[LAK on r2SCAN geometries] amorphous oxide of In and Zn in the atomic ratio 5:1, In atom (bonded to 5 O; 2.32 Å from the defect) at an O vacancy holding two H (charge +2; as one H on metal and a hydroxyl; the missing O was bonded to 3 In; nearest metals In at 2.0 Å, In at 2.1 Å, In at 2.3 Å, Zn at 3.4 Å and In at 3.6 Å) (remark: such values missed their lab check, which had only other elements; a learned potential made the glass): C_Q(¹¹⁵In) = 381 MHz